- Li2NbBiO6 (R-3): PBEsol electron effective mass 0.72 m_e
- Ge2SSe (P21/m), sheet, 2 layers: GLLB-SC electron effective mass 0.25 m_e
- Ag₃Ge₂NaS₆ (No. 1): rSCAN electron effective mass 0.24 m_e
- ordered Sc₀.₅Al₀.₂₅In₀.₂₅N (No. 25): PBE electron effective mass 0.54 m_e
- AlInGa2O6 (Cm): r²SCAN+D3(BJ) electron effective mass 0.27 m_e
- ordered In₀.₅Ga₀.₅AlS₃ (No. 146): PBE electron effective mass 0.14 m_e
- GaLiS₂ (No. 122): PBE electron effective mass 0.36 m_e
- BiPTa2O4S4 (Cm): PBE+D3(BJ) (remark: doubtful) electron effective mass 1.17 m_e
- ordered Sn₀.₅Ge₀.₅Se (No. 11), two-dimensional structure, thickness of 3 layers: rev-vdW-DF2 electron effective mass 0.20 m_e
- Ag₄S₄Ti (No. 121): PBEsol (remark: doubtful) electron effective mass 0.95 m_e
- AsNbO₁₀SbTa (No. 38): r2SCAN electron effective mass 1.12 m_e
- ordered GeTe₀.₅Se₀.₅ (No. 26), two-dimensional structure, thickness of 3 layers: rev-vdW-DF2 (remark: doubtful) electron effective mass 0.18 m_e